According to GGA-PBE, tetragonal Sr2Gd3Mg4 [I4/mmm] has a magnetization M of 0.8 Bohr magnetons per atom.
At the r²SCAN+rVV10 level, triclinic Bi3O2Cl2F3 [P-1] shows a magnetization M of 0.0 Bohr magnetons per atom.